DFT results

Within GFN1-xTB (tight binding), GeHfN$_8$Si$_4$ (No. 6) is found to have a G$_H$ of 54.66 GPa, a Young's modulus (Voigt–Reuss–Hill average) of 141.6 GPa, a Γ-point frequency of the computational cell's topmost phonon branch of 986.1 1/cm, a formation energy referenced to the Pm phases of GeSi$_2$N$_4$ and HfSi$_2$N$_4$ of -130.7 meV/atom, a Poisson's ratio (Hill) of 0.295 and a polycrystalline longitudinal sound velocity of 6.313 km s⁻¹.
AlInO$_4$Zn (No. 74) was studied in SevenNet-l3i5 (machine-learned potential), where its G$_H$ equals 72.05 GPa, its Young's modulus (Voigt–Reuss–Hill average) equals 187.9 GPa, its Poisson's ratio (Hill) equals 0.304, its polycrystalline longitudinal sound velocity equals 6.769 km s⁻¹, its transverse sound velocity v$_t$ of the polycrystalline aggregate equals 3.592 km s⁻¹ and its θ$_D$^el equals 529.2 K.
Within SevenNet-0 (machine-learned potential), lanthanum lutetium oxide (No. 74) is found to have a G$_H$ of 62.26 GPa, a Young's modulus (Voigt–Reuss–Hill average) of 161.7 GPa, a Γ-point frequency of the computational cell's topmost phonon branch of 633.6 1/cm, a Poisson's ratio (Hill) of 0.299, a polycrystalline longitudinal sound velocity of 5.180 km s⁻¹ and a transverse sound velocity v$_t$ of the polycrystalline aggregate of 2.774 km s⁻¹.
AsGa$_2$In$_2$Sb$_3$ (No. 8) was studied in PET-OMat-S (machine-learned potential), where its G$_H$ equals 23.25 GPa, its Young's modulus (Voigt–Reuss–Hill average) equals 59.06 GPa, its Γ-point frequency of the computational cell's topmost phonon branch equals 214.7 1/cm, its Poisson's ratio (Hill) equals 0.270, its hardness (Vickers, empirical estimate) equals 3.510 GPa and its polycrystalline longitudinal sound velocity equals 3.718 km s⁻¹.
GeN$_8$SiSnZn$_4$Zr (No. 1) was studied in PET-MAD-S 1.6+D3(BJ) (machine-learned potential), where its G$_H$ equals 79.16 GPa, its Young's modulus (Voigt–Reuss–Hill average) equals 205.3 GPa, its Γ-point frequency of the computational cell's topmost phonon branch equals 818.5 1/cm, its formation energy referenced to the P1 phases of Zn$_4$Sn$_2$SiGeN$_8$ and Zn$_4$Zr$_2$SiGeN$_8$ equals 0.037 meV/atom, its Poisson's ratio (Hill) equals 0.297 and its polycrystalline longitudinal sound velocity equals 6.800 km s⁻¹.
Within PBE+D3(BJ), In$_2$SeTe (No. 160) is found to have a G$_H$ of 14.31 GPa, a Young's modulus (Voigt–Reuss–Hill average) of 36.10 GPa, an elastic constant C$_{11}$ of 56.65 GPa, an elastic constant C$_{12}$ of 17.72 GPa, an elastic constant C$_{13}$ of 13.01 GPa and an elastic constant C$_{33}$ of 34.26 GPa.
Ge$_2$PdPt$_3$Si$_2$ (No. 6) was studied in PET-OMat-S (machine-learned potential), where its G$_H$ equals 51.37 GPa, its Young's modulus (Voigt–Reuss–Hill average) equals 138.2 GPa, its Γ-point frequency of the computational cell's topmost phonon branch equals 381.2 1/cm and its formation energy referenced to the Pmn21 phases of Pt$_2$GeSi and Pd$_2$GeSi equals -9.988 meV/atom.
Within PET-OMAD-S (machine-learned potential), As$_2$Nb$_3$V$_3$ (No. 155) is found to have a G$_H$ of 84.98 GPa, a Young's modulus (Voigt–Reuss–Hill average) of 219.2 GPa, a Γ-point frequency of the computational cell's topmost phonon branch of 270.5 1/cm and a formation energy referenced to the Pm-3n phases of V$_3$As and Nb$_3$As of 54.15 meV/atom.
SnGeTe2 (P4/mmm) was studied in PET-MAD-S 1.6 (machine-learned potential), where its G$_H$ equals 25.17 GPa, its Young's modulus (Voigt–Reuss–Hill average) equals 62.59 GPa and its formation energy referenced to the Fm-3m phases of SnTe and GeTe equals 31.78 meV/atom.
Within MACE-MPA-0 (machine-learned potential), Ba$_3$Bi$_4$Hg$_2$Sr (No. 8) is found to have a G$_H$ of 10.06 GPa, a Young's modulus (Voigt–Reuss–Hill average) of 26.41 GPa, a Γ-point frequency of the computational cell's topmost phonon branch of 112.8 1/cm, a formation energy referenced to the Ibam phases of Ba$_2$HgBi$_2$ and Sr$_2$HgBi$_2$ of 5.907 meV/atom, a Poisson's ratio (Hill) of 0.312 and a polycrystalline longitudinal sound velocity of 2.268 km s⁻¹.
YAl4 (Imma) was studied in PET-OMat-S (machine-learned potential), where its G$_H$ equals 46.81 GPa, its Young's modulus (Voigt–Reuss–Hill average) equals 116.1 GPa and its Γ-point frequency of the computational cell's topmost phonon branch equals 360.1 1/cm.
Fe2Pt3Pd3 (P4mm) was studied in EAM (force field), where its G$_H$ equals 70.42 GPa, its Young's modulus (Voigt–Reuss–Hill average) equals 191.8 GPa, its elastic constant C$_{11}$ equals 291.0 GPa, its elastic constant C$_{12}$ equals 202.7 GPa, its elastic constant C$_{13}$ equals 200.3 GPa and its elastic constant C$_{33}$ equals 287.4 GPa.